Computed values

Crystal	Symmetry	Functional	Electronic density of states near the Fermi level (within about 0.2 eV) [states/eV per atom]	Spin polarisation near the Fermi level [%]	Maximum spin magnetic moment on a single atom [Bohr magnetons]
Cr₂Fe₃Sn₃	Pmmm, no. 47	PBEsol	0.917	-29.01	2.223